With r²SCAN, we obtain for Li4TiO4 in Cmcm (at 600 K) a median mean free path of heat carriers of 11 nm, a v_median of heat-carrying phonons of 4.1 km/s and a median relaxation time τ of the heat carriers of 2.5 ps.

Calculations on tetragonal WSi2 in I4/mmm with PBEsol+SOC yield a plasma frequency ωp of 2.7 eV, an rms Fermi velocity √⟨v_F²⟩ of 0.71 ×10⁶ m/s, a logarithmic moment ωln of the Eliashberg function of 24 meV, a coupling-weighted RMS phonon energy of 31 meV, an Eliashberg function moment 2∫ω α²F(ω) dω of 81 meV² and a phonon energy at which the cumulative electron-phonon coupling λ(ω) reaches half its total of 22 meV. As measured, it has a plasma energy of 1.7 eV (in the basal plane, optical).